Simulation summary

When tetragonal MgCdSi2P4 (I-4, #82) is calculated with DFT-r2SCAN, the average volume per atom is 21.0 Å3/atom.
When Er2Zn(SeO4)2(TeO3)2 (P-1) is calculated with r²SCAN+U, the average volume per atom is 13.9 Å3/atom.
We ran r²SCAN+U on A-site-ordered perovskite LaCu3Cr4O12 and found that its average volume per atom is 9.8 Å3/atom.
When tetragonal PrMnO4 (I41/amd, #141) is calculated with r²SCAN+U, the average volume per atom is 14.6 Å3/atom.
We ran DFT-r2SCAN on Heusler Co2TaAl and found that its average volume per atom is 13.0 Å3/atom.
When monoclinic Ca2TiWO6 (P21/c, #14) is calculated with r²SCAN+U, the average volume per atom is 11.6 Å3/atom.
When rhombohedral Na3Ag3Bi2 (R-3m, #166) is calculated with r²SCAN+rVV10, the average volume per atom is 26.0 Å3/atom.
We ran DFT-PBEsol on tetragonal Fe4Al3Si (P4/mmm, #123) and found that its average volume per atom is 11.1 Å3/atom.
We ran DFT-r2SCAN on Th2Rh3Sn5 (Cmc21) and found that its average volume per atom is 22.0 Å3/atom.
When orthorhombic Sr4RhSbO8 (Cmmm, #65) (NM calculation) is calculated with DFT-r2SCAN, the average volume per atom is 14.2 Å3/atom.
We ran r²SCAN+rVV10 on Tb3Cu4Sn4 (Immm) and found that its average volume per atom is 20.3 Å3/atom.
When Sr2IrO5 (Pnma) is calculated with r²SCAN+rVV10, the average volume per atom is 13.3 Å3/atom.